Formula & Space group & Case & Functional & Remark & Conductivity normalised by its bulk value at the same constant τ \\
\hline
RhSi & P213 & free-standing 0.44 nm diameter [110] nanowire, 8 atoms per repeat, as Rh4Si4, 300 K, current along the wire & RPBE on rescaled r2SCAN geometries & not checked against measurements; partly reconstructed from the ideal cut; run without spin, though it may be magnetic & 10.1 \\